| formula | symmetry | case | method | result |
|---|---|---|---|---|
| 4H-SiC | P63mc | S on C's site next to S on C's site, 4H polytype, charge +1, Cs symmetry | RPBE at r2SCAN's lattice | mean distance from S to 3 Si neighbours (for the defect's S) 2.168 Å |
| diamond cubic silicon | - | substitutional S complexed with substitutional As, defect charge 0, Cs symmetry, near-C3v geometry | RPBE at r2SCAN's lattice | mean distance from S to 3 Si neighbours (for the defect's S, 64-site cell, one k-point) 2.302 Å |